DFT results

isolated neutral S–Se atom pair, lowest-energy spin-unrestricted solution found; scalar-relativistic r²SCAN; expectation value of S² (1.8 Å apart) 2.01; expectation value of S² (2 Å apart) 2.01